Calculated properties

Ti3NbMn4 (C2/m) by mBEEF (remark: doubtful: it includes the strain energy of another functional's geometry) -> energy relative to the ordered Fmmm structure 0.928 meV atom⁻¹